Computed values

## Fe2CaSi2B [P4/mmm]
DFT (r2SCAN) results
wavelength of the dip in reflectivity: 470 nm
reflectance at the dip: 39 %

## Fe3CaO5 [Cmcm]
r2SCAN+U results
E(VB) − E(VB−1) in the spin channel of the valence-band maximum: 0.00 eV

## W3Co3C [Fd-3m]
DFT (r2SCAN) results
main component Vzz of the EFG tensor at W: 19.5 ×10²¹ V/m²
ηQ(W): 0.91
main component Vzz of the EFG tensor at C: -0.13 ×10²¹ V/m²
ηQ(C): 0.00

## SnBiKS3 [P2_1/m]
r2SCAN+rVV10 results
mean energy of the filled tin 5s states measured from the valence band edge: -5.24 eV
number of electrons in occupied 5p states per Sn atom: 1.8
number of electrons in occupied 3p states per S atom: 4.8
mean energy of the filled sulfur 3p states measured from the valence band edge: -2.24 eV

## Ti3PbBa4O12 [Im-3m]
DFT (r2SCAN) results
theoretical energy band gap: 1.96 eV

## Ca12Zn6In [Im-3]
DFT (r2SCAN) results
K0: 27 GPa

## TaTiO4 [Pc]
r2SCAN+U results
CBM effective mass: 2.00 m_e

## YI2 [R3m]
r2SCAN+rVV10 results
theoretical Eg (direct): 0.64 eV
theoretical band gap including spin-orbit coupling: 0.62 eV

## V8BaO16 [P-1]
hybrid DFT (HSE06) results
maximum absolute local magnetic moment on V (atomic-sphere integration): 1.46 Bohr magnetons

## TaNb2C2 [R-3m]
DFT (r2SCAN) results
Fermi-level density of states g(EF) in the presence of SOC: 0.31 per eV per atom
cohesion energy calculated with SO coupling: 7.74 eV per atom

## In5TiMg4 [P4/mmm]
DFT (r2SCAN) results
average volume of magnesium atoms by Bader partitioning: 8.1 Å3
average volume of titanium atoms by Bader partitioning: 14.8 Å3
average volume of indium atoms by Bader partitioning: 34.3 Å3

## AuPdCa2 [P2_1/m]
DFT (r2SCAN) results
small-sphere absorption in water over the 400–700 nm range: 26 μm²/μm³
small-sphere absorption in water over the 700–1350 nm range: 8.0 μm²/μm³

## Pd12NbSc3 [P4/mmm]
DFT (r2SCAN) results
density of states at the Fermi level: 0.26 per eV per atom

## RuMg2Sc [Immm]
DFT (r2SCAN) results
average QTAIM charge of Sc: 1.38 e
average QTAIM charge of Mg: 1.36 e
average QTAIM charge of Ru: -4.09 e

## In2Mg15Ca2 [R-3m]
DFT (r2SCAN) results
reflectivity at 450 nm: 83 %
reflectivity at 550 nm: 83 %
reflectivity at 633 nm: 82 %
reflectivity at 650 nm: 82 %

## Ti5Al2Sn [I4/mmm]
DFT (r2SCAN) results
C11: 170 GPa
C12: 85.7 GPa
C13: 91.5 GPa
C33: 162 GPa
C44: 108 GPa
C66: 95.4 GPa

## NiCuSbSe3 [P2_12_12_1]
hybrid DFT (HSE06) results
theoretical energy band gap: 1.12 eV

## WMnRh6 [P4/mmm]
DFT (r2SCAN) results
real part of the dielectric constant at a wavelength of 633 nm: -0.83
imaginary part of the dielectric function at 633 nm: 50

## SnFeMnTi [F-43m]
DFT (r2SCAN) results
density of states at the Fermi level: 0.43 per eV per atom

## LiNaB2N2H10 [P-1]
r2SCAN+rVV10 results
electron effective mass mn* (density of states): 2.5 m_e
300 K effective density of conduction-band states NC: 9.9e+19 per cm³
E_CB2 − E_CB1: 1.13 eV
hole eff. mass: 2.9 m_e
hole density-of-states effective mass: 6.3 m_e
effective density of states at the valence band edge at 300 K: 4e+20 per cm³

## Ni5MnSb [P4/mmm]
DFT (r2SCAN) results
absorptive part of the interband relative permittivity at 0.5 eV: 67
absorptive part of the interband relative permittivity at 0.75 eV: 55
absorptive part of the interband relative permittivity at 1 eV: 45
absorptive part of the interband relative permittivity at 1.25 eV: 46
absorptive part of the interband relative permittivity at 1.5 eV: 41
absorptive part of the interband relative permittivity at 2 eV: 24

## AuPt3Ca4 [P4/mmm]
DFT (r2SCAN) results
calcium 3d density of states at the Fermi energy per eV per calcium atom: 0.15
platinum 5d density of states at the Fermi energy per eV per platinum atom: 0.086
gold 5d density of states at the Fermi energy per eV per gold atom: 0.024

## AlCu2AgSe4 [I-42m]
DFT (r2SCAN) results
K0: 67 GPa

## Tl2RaPo2 [R-3m]
hybrid DFT (HSE06) results
theoretical energy band gap: 1.68 eV

## C7H13NO2 [P-1]
r2SCAN+rVV10 results
C24: -3.0 GPa
C25: -0.1 GPa
C26: -6.0 GPa
C34: -5.0 GPa
C35: -3.4 GPa
C36: -2.4 GPa

## Al8Mn4Hf [I4/mmm]
DFT (r2SCAN) results
Mn NQCC (absolute value): 47.8 MHz
highest zero-field quadrupole resonance frequency of the Mn nuclei: 14.3 MHz

## GaCuRh2 [P4/mmm]
DFT (r2SCAN) results
main component Vzz of the EFG tensor at Ga: 1.69 ×10²¹ V/m²
ηQ(Ga): 0.00
Ga NQCC (absolute value): 6.99 MHz
highest zero-field quadrupole resonance frequency of the Ga nuclei: 3.50 MHz

## SrRhO3 [Cmcm]
DFT (r2SCAN) results
K0: 166 GPa

## WRh3Zn2 [P4/mmm]
DFT (r2SCAN) results
volume per atom: 13.8 Å^3/atom

## Ga5AuSc6 [Cmmm]
DFT (r2SCAN) results
absorptive part of the interband relative permittivity at 0.5 eV: 27
absorptive part of the interband relative permittivity at 0.75 eV: 25
absorptive part of the interband relative permittivity at 1 eV: 30
absorptive part of the interband relative permittivity at 1.25 eV: 36
absorptive part of the interband relative permittivity at 1.5 eV: 30
absorptive part of the interband relative permittivity at 2 eV: 23

## LiHP2O6 [C2/c]
DFT (r2SCAN) results
main component Vzz of the EFG tensor at Li: -0.163 ×10²¹ V/m²
ηQ(Li): 0.08
Li NQCC (absolute value): 0.157 MHz
highest zero-field quadrupole resonance frequency of the Li nuclei: 0.079 MHz
main component Vzz of the EFG tensor at H: 0.61 ×10²¹ V/m²
ηQ(H): 0.18

## Al2CuRh4Fe [P4/mmm]
DFT (r2SCAN) results
volume per atom: 13.1 Å^3/atom